In0.5625Ga0.4375As0.0625Sb0.9375/Ga0.0625In0.9375As heterojunction, pseudomorphic on InAs0.625Sb0.375(001) | HSE06+SOC (remark: a layer has next to no gap) | conduction band offset (second layer relative to the first layer) -0.617 eV | valence band offset (first layer relative to the second layer) 0.429 eV | theoretical energy gap of the first layer 0.175 eV | theoretical energy gap of the second layer -0.013 eV
KNbO3/SrTiO3 heterojunction, pseudomorphic on KNbO3(001) | a dielectric-dependent hybrid+SOC (remark: this method failed a lab check: barrier for electrons) | conduction band offset (second layer relative to the first layer) 0.635 eV
Al0.6875Ga0.3125As0.75P0.25/GaAs heterojunction, pseudomorphic on GaAs(001) | HSE06+SOC | conduction band offset (second layer relative to the first layer) -0.133 eV | valence band offset (first layer relative to the second layer) -0.476 eV | theoretical energy gap of the first layer 1.913 eV | theoretical energy gap of the second layer 1.304 eV
In0.0625Ga0.9375As/In0.0625Al0.9375As on GaAs(110) | HSE06+SOC | conduction band offset (second layer relative to the first layer) 0.172 eV | valence band offset (first layer relative to the second layer) 0.522 eV | theoretical energy gap of the first layer 1.203 eV | theoretical energy gap of the second layer 1.897 eV
AlAs/In0.125Al0.875As on In0.625Ga0.375P(110) | HSE06+SOC | conduction band offset (second layer relative to the first layer) 0.053 eV | valence band offset (first layer relative to the second layer) -0.065 eV | theoretical energy gap of the first layer 1.959 eV | theoretical energy gap of the second layer 1.947 eV
Mg0.6875Zn0.3125Se/Cd0.5625Zn0.4375Se heterojunction, pseudomorphic on InP(001) | HSE06+SOC | conduction band offset (second layer relative to the first layer) -0.760 eV | valence band offset (first layer relative to the second layer) -0.551 eV | theoretical energy gap of the first layer 2.995 eV | theoretical energy gap of the second layer 1.684 eV
Zn0.1875Mg0.8125Se0.6875Te0.3125/Cd0.9375Mg0.0625S0.0625Se0.9375 on Hg0.6875Zn0.3125Se(001) | HSE06+SOC | conduction band offset (second layer relative to the first layer) -1.184 eV | valence band offset (first layer relative to the second layer) 0.055 eV | theoretical energy gap of the first layer 2.641 eV | theoretical energy gap of the second layer 1.512 eV
PbGeO3/LaLu0.25Al0.75O3 heterojunction, pseudomorphic on PbGeO3(001) | a dielectric-dependent hybrid+SOC (remark: this method failed a lab check: barrier for electrons) | conduction band offset (second layer relative to the first layer) 4.342 eV
GaSb/GaSb0.875P0.125 heterojunction, pseudomorphic on GaSb(001) | HSE06+SOC | conduction band offset (second layer relative to the first layer) -0.103 eV | valence band offset (first layer relative to the second layer) 0.009 eV | theoretical energy gap of the first layer 0.589 eV | theoretical energy gap of the second layer 0.495 eV
PbHfO3/SrSn0.25Zr0.75O3 heterojunction, pseudomorphic on PbHfO3(001) | a dielectric-dependent hybrid+SOC (remark: this method failed a lab check: barrier for electrons) | conduction band offset (second layer relative to the first layer) 1.410 eV
GaN/Al0.875Ga0.125N on GaN(0001) | HSE06+SOC | conduction band offset (second layer relative to the first layer) 1.111 eV | theoretical energy gap of the first layer 3.223 eV | theoretical energy gap of the second layer 4.799 eV
Zn0.9375Hg0.0625Te/Ga0.125In0.875As heterojunction, pseudomorphic on GaSb(110) | HSE06+SOC (remark: this method failed a lab check: barrier for electrons) | conduction band offset (second layer relative to the first layer) -1.505 eV